According to RPBE//rev-vdW-DF2, the reaction OH* → H* + O* on Si-terminated tetragonal MoSi2(112) precovered with 12.1 O per nm² (1.24 nm² surface supercell) (remark: the surface itself rearranges; the layer rearranges into a higher form than its reference, and a lower one may exist; the layer has a lower arrangement that the search missed; the barrier may be too high, as the path starts above the reactants' lowest state; may include a further rebuilding of the surface) has a forward barrier E_a,fwd, referenced to the adsorbed reactant of 2.01 eV and a transition-state energy relative to the separately adsorbed products of 1.25 eV.
According to r²SCAN, an In atom (bonded to 5 O; to 6 O without the defect; 2.10 Å from the defect) at an O vacancy (charge +2; the missing O was bonded to 2 In and 2 Zn; nearest metals In at 2.1 Å, Zn at 2.6 Å, Zn at 2.6 Å, In at 2.7 Å and Zn at 3.2 Å) in amorphous In-Zn oxide (In:Zn = 1:3) (remark: not checked against measurements; a learned potential made the glass; includes a lasting rearrangement of the glass; without the cell's charged background, about 0.2 eV higher per unit of positive charge; with the core hole its sign may differ) has an In 1s XPS binding energy shift (initial-state approximation) referenced to the mean of all In sites in the defect-free film of 0.38 eV and a change in the atom's initial-state In 1s binding energy on introducing the defect of 0.43 eV.
At the r²SCAN level, an ordered alloy with Fe on 1 of 8 Al sites in aluminum nitride (space group P63mc) (wurtzite-type, uncharged Al7FeN8 cell in space group P3m1, under pure shear stress along [-12-10] on (10-10), remaining stresses relaxed) (remark: on a k-mesh that may miss the band edges) shows a computed energy gap between the highest occupied and lowest unoccupied states at 17.5% shear strain (vanishing if the guest species supplies carriers) of 1.15 eV, a computed energy gap between the highest occupied and lowest unoccupied states at 21% shear strain (vanishing if the guest species supplies carriers) of 1.02 eV, a computed energy gap between the highest occupied and lowest unoccupied states at 22.9% shear strain (vanishing if the guest species supplies carriers) of 0.95 eV, a computed energy gap between the highest occupied and lowest unoccupied states at 24.5% shear strain (vanishing if the guest species supplies carriers) of 0.89 eV, a computed energy gap between the highest occupied and lowest unoccupied states at 26.2% shear strain (vanishing if the guest species supplies carriers) of 0.82 eV and a computed energy gap between the highest occupied and lowest unoccupied states at 28% shear strain (vanishing if the guest species supplies carriers) of 0.73 eV.
According to r2SCAN+rVV10, Cl on S's site in free-standing monolayer MoS2 (2H) under 4% biaxial tension has a favoured charge state q for E_F in the middle of the gap of 1 e.
At the RPBE on rescaled rev-vdW-DF2 geometries level, Ag in place of one Al atom in the top plane of the Al/Ni-terminated NiAl(110) surface (remark: the same calculation in rev-vdW-DF2 missed its lab check on pure metals) shows an Ag-for-Al substitution energy vs. solid silver and aluminum of 1.15 eV and a ΔE_seg (this site minus the equivalent site at 4.2 Å depth) of -0.54 eV.
At the r²SCAN level, palladium on the magnesium site in B1 magnesia (most stable configuration of each charge state) (remark: not checked against measurements) shows a (1+/0) charge transition level above the VBM of 1.61 eV, a ∂(ε(+1/0) − E_VBM)/∂P of 11 meV/GPa and a d[E_C − ε(+1/0)]/dP of 50 meV/GPa.
According to LAK on r2SCAN geometries, SnO2 (P42/mnm) with Cl on 2.08% of the O sites (1.1×10²¹ cm⁻³) (periodic array of neutral dopants, at the undoped r2SCAN lattice, site symmetry mm2, no spin-orbit coupling) (remark: not checked against measurements; another form is close in energy, and other methods may prefer it) has a number of conduction-band electrons per donor of 1.
At the HSE06 on r2SCAN geometries level, a Zn atom (bonded to 4 O at 1.89 to 2.24 Å) in a-GaZnO (Ga:Zn = 5:1) (undefected host, quenched structure no. 1) (remark: such values missed their lab check; a learned potential made the glass) shows a ⁶⁷Zn quadrupole coupling C_Q (eQV_zz/h) of 36.6 MHz.